Calculated properties

## Ba1 O4 Se1 [Pnma]
G0W0 with the Bethe-Salpeter equation (from r2SCAN) results
calculated optical bandgap at the G0W0/BSE level: 6.04 eV
lowest direct exciton energy (G0W0+BSE): 6.08 eV
calculated exciton binding energy included in the optical gap: 1.46 eV

## C3 N1 Zr4 [R-3m], (01-18) surface plane
PBEsol results
work function φ: 3.46 eV

## Ni6 Si2 Tm3 [Im-3m]
r2SCAN results
theoretical density: 9.47 g/cm^3
signed distance to the hull of all other phases (positive above): -16 meV/atom
total density of states (TDOS) at E_F: 0.26 per eV per atom

## WCo7 [P-6m2], interstitial Co
r2SCAN results
Δμ_tot of the cell upon incorporation of a single Co atom: 14.31 μ_B

## Ga8 Ir1 Zr2 [P4/mmm], (113) surface plane
RPBE results
remark: on (113), next to Ga and Zr
dissociation barrier of adsorbed N2 (RPBE): 2.45 eV
dissociative adsorption barrier of gas-phase N2 (RPBE): 2.10 eV
RPBE dissociative adsorption energy of N2 (adjacent fragments): 0.47 eV
E_TS for N2 dissociation in RPBE: 2.104 eV

## C1b MnPtSn
r2SCAN results
compression modulus: 115 GPa

## Bi1 K3 O4 [P2/c]
r2SCAN results
compression modulus: 50 GPa

## Ti15CrSi16 [Cm]
r2SCAN results
maximum on-site magnetic moment: 2.49 μ_B
volume magnetization μ_0M: 0.00 T
absolute DOS spin polarization at E_F: 0.00 %
energy of the lowest non-ferromagnetic order relative to the ferromagnetic state: -4 meV per magnetic atom

## Nb2AlB6 [P6/mmm]
PBEsol results
theoretical density: 5.74 g/cm^3
signed distance to the hull of all other phases (positive above): 24 meV/atom
total density of states (TDOS) at E_F: 0.28 per eV per atom

## O1 Ti2 Zr1 [Cmmm]
r2SCAN results
average volume per atom: 14.8 Å³/atom

## Al1 C3 Ti4 [P63/mmc], (10-10) surface plane
r2SCAN results
surface energy γ: 2.15 J m⁻²

## F6 Sb1 Te2 [P-1], (111) surface plane
r2SCAN+rVV10 results
surface energy γ: 0.20 J m⁻²

## As1 Ir1 Te1 [P213]
r2SCAN results
net spin moment: 0.00 Bohr magnetons per atom

## pyrochlore Nd2Pt2O7
G0W0 from r2SCAN results
remark: 4f levels left out
one-shot GW band gap: 2.66 eV

## D022 NbNi3, (111) surface plane, spin polarization neglected
r2SCAN results
work function φ: 4.40 eV

## Cu1 F1 Nb1 O3 [P-1], (110) surface plane
r2SCAN+U results
surface energy γ: 0.66 J m⁻²

## Ga1 Mn2 V1 [Fm-3m]
r2SCAN results
E_f: -0.31 eV atom⁻¹

## ordered In0.75Al0.25P [P-43m]
the study of doping limits (r2SCAN, against HSE06's band edges) results
n-type pinning energy below the CBM: -0.45 eV
p-type Fermi level limit above E_v: -0.15 eV
higher of the two doping limits, each measured into the gap from its band edge: -0.15 eV

## B2 Ca1 O6 Sr2 [C2/m]
HSE06 results
average volume per atom: 12.6 Å³/atom

## As1 Bi2 S2 [C2/m]
vdW-DF3-opt2 results
average volume per atom: 25.6 Å³/atom

## Ge3 Ir2 [P63/mmc], (10-11) surface plane
r2SCAN results
surface energy γ: 1.29 J m⁻²

## CaYAl4 [F-43m], (110) surface
r2SCAN results
work function φ: 3.88 eV

## Ge1 V5 [P-3c1]
r2SCAN results
average volume per atom: 13.3 Å³/atom

## hexagonal BiPO4 [P3121]
r2SCAN results
net spin moment: 0.00 Bohr magnetons per atom

## Na2Sm2Ti3O10 [I4/mmm]
HSE06 results
remark: 4f levels left out
calculated lowest direct bandgap: 4.05 eV
calculated fundamental gap including spin–orbit effects: 3.68 eV

## As1 Nd1 Rh2 [Cmcm]
r2SCAN results
average volume per atom: 18.9 Å³/atom

## GeSiTe3 [P-31m]
r2SCAN+rVV10 results
average volume per atom: 29.1 Å³/atom

## Nd(OH)2Br [P21/m]
r2SCAN results
compression modulus: 56 GPa

## Bi4 O4 Se3 [Amm2], lead on the bismuth site
a hydrogen-like model (on r2SCAN's band mass) results
remark: a hydrogen-like estimate
ionisation energy of the defect's deepest level with respect to the closer band edge: 0.00 eV
E_A − E_V of the dopant: 0.00 eV

## Ag1 Ni1 Sc2 [P4/mmm], (103) surface plane, spin polarization neglected
r2SCAN results
work function φ: 3.39 eV

## higher manganese silicide Mn4Si7, interstitial boron atom
PBEsol results
remark: may include the filling of a band
binding energy E_b of one inserted B atom: -2.91 eV

## F6 Li1 Ta1 [R-3]
r2SCAN+rVV10 results
E_f: -3.51 eV atom⁻¹